With Eliashberg theory (on r2SCAN's linear response, with PBEsol's spin-orbit correction), we obtain for BaRhSn4 (space group Cmcm) a Sommerfeld coefficient γ in r2SCAN, with any correction for spin-orbit coupling of 9.47 mJ/(mol K²), a superconducting temperature by anisotropic Eliashberg theory in r2SCAN, with any correction for spin-orbit coupling of 1.9 K, an electron-phonon coupling λ in r2SCAN, with any correction for spin-orbit coupling of 0.65, a superconducting temperature by isotropic Eliashberg theory in r2SCAN, with any correction for spin-orbit coupling of 1.8 K, a London penetration depth without defects in r2SCAN, with any correction for spin-orbit coupling of 63 nm and a coherence length without defects in r2SCAN, with any correction for spin-orbit coupling of 295 nm.

Calculations on CuGeSiP3 (space group Cm) with DFT-HSE06 yield a formation energy of -0.19 eV per atom.